With DFT (PBEsol), we obtain for Sr6SnSiO2 (space group P4/mmm) (on the lattice of Ca6SnSiO2) a D(E) averaged from about 0.2 eV below to about 0.2 eV above EF of 0.051 states/eV per atom, a G_Hill of 62.54 GPa, an E_VRH of 158.3 GPa, an elastic stiffness constant C11 of 193.1 GPa, an elastic stiffness constant C12 of 85.60 GPa and an elastic stiffness constant C13 of 58.89 GPa.

Calculations on double perovskite WCdBa2O6 (space group No. 225) with DFT (PBEsol) yield a VRH Poisson's ratio of 0.314, a polycrystalline P-wave velocity of 5.241 km s⁻¹, a shear sound speed (polycrystalline) of 2.732 km s⁻¹ and an elastic-constant Debye temperature TD of 373.4 K.

With PET-OMat-S (machine-learned potential), we obtain for Mg4GeTeSe4 (space group No. 87) a cell volume per atom of 22.4 A^3/atom.

With DFT (r2SCAN), we obtain for AlZn3Sr2 (space group No. 187) ((11-20) plane strained biaxially by +1%) a theoretical energy band gap of 0.00 eV.

With PBEsol+D3(BJ), we obtain for CuSrSF (space group No. 129) a median optical transition energy of 5.814 eV.

With optB88-vdW, we obtain for AlZr4 (space group No. 139) a theoretical energy band gap of 0.00 eV.

Calculations on RuCaBa2Se6 (space group No. 87) ((001) plane strained biaxially by -1.2%) with DFT (PBEsol) yield a theoretical energy band gap of 0.00 eV.

Calculations on WNb11 (space group No. 71) (pressurized to 10 GPa) with hybrid DFT (HSE06) yield a D(E) averaged from about 0.4 eV below to about 0.4 eV above EF of 1.041 states/eV per atom.